First-principles data

Crystal; Space group; Functional; Remark; Combined area of the spin-up and spin-down Fermi surfaces [Å⁻²]; Average Fermi velocity [×10⁵ m/s]; Density of states at the Fermi level [states/(eV atom)]
Ca₂Pt₂Cd intermetallic; Immm; r2SCAN; not checked against measurements; 20.9; 7.68; 0.403